Calculated properties

compound  case  functional  remark  transition-state energy referenced to the vapor-phase reactant [eV]
the reaction MoCl5* → MoCl4* + Cl* on Mo(321) precovered with 5.4 Al per nm²  1.11 nm² cell  r²SCAN+rVV10//rev-vdW-DF2  the same calculation in rev-vdW-DF2 missed its lab check on clean surfaces' barriers; the top lies below the separated reactants or products  -5.23
reaction Ru(chd)(CO)3* → Ru(CO)3* + chd* on Ru(10-15) precovered with 5.9 O per nm²  1.69 nm² cell, chd: 1,3-cyclohexadiene  r²SCAN+rVV10//rev-vdW-DF2  the same calculation in rev-vdW-DF2 missed its lab check on clean surfaces' barriers; the barrier may be far too high, as the path may not begin at the reactant's lowest pose; the layer rearranges into a higher form than its reference, and a lower one may exist; the search may have missed a lower arrangement of the layer; DFT didn't follow the whole path  -1.34